Simulation summary

1. TiNbAl (space group P6_3/mmc): r2SCAN Fermi-level density of states 0.38 per eV per atom
2. YRhZn3 (space group P21/m): r2SCAN Fermi-level density of states 0.43 per eV per atom
3. Ru2GaSn (space group P4/mmm): r2SCAN Fermi-level density of states 0.35 per eV per atom
4. Pt3Ga5Ge (space group C2/c): r2SCAN Fermi-level density of states 0.40 per eV per atom
5. TiRhPt4 (space group C2/m): r2SCAN Fermi-level density of states 0.78 per eV per atom
6. Ba6Sb3O2 (space group I4/mmm): r²SCAN+rVV10 Fermi-level density of states 0.57 per eV per atom
7. BiSc5Te4 (space group Immm): r²SCAN+rVV10 Fermi-level density of states 0.66 per eV per atom
8. Cu6Au2Al (space group C2/m): r2SCAN Fermi-level density of states 0.26 per eV per atom
9. Co21B6Sb2 (space group Fm-3m): r2SCAN Fermi-level density of states 0.88 per eV per atom
10. Ba2CuGa7 (space group P-4m2): r2SCAN Fermi-level density of states 0.27 per eV per atom
11. Mg3Pt4Al7 (space group C2/m): r2SCAN Fermi-level density of states 0.32 per eV per atom
12. Ba2IrZn3Sn4 (space group P-4m2): r2SCAN Fermi-level density of states 0.52 per eV per atom
13. BaFeRuP2 (space group I-4m2): r2SCAN Fermi-level density of states 0.21 per eV per atom
14. Y2Ir3Si (space group P6_3/mmc): r2SCAN Fermi-level density of states 0.56 per eV per atom
15. Ca2RhP (space group R3m): r²SCAN+rVV10 Fermi-level density of states 0.61 per eV per atom
16. Mg3ZrRh4 (space group R-3m): r2SCAN Fermi-level density of states 0.40 per eV per atom